Calculated properties

formula & symmetry & functional & enthalpy of formation [eV/atom] \\
\hline
YNi$_{3}$Ag$_{2}$ & P6/mmm & r2SCAN meta-GGA & -0.05 \\